DFT results

crystal, symmetry, system, theory, avg. distance from Au to its 10 NNs [angstrom], avg. distance from Hg to its 10 NNs [angstrom]
LaCuHgAu, C2/m, "(2,2) superlattice", r²SCAN, 2.988, 3.089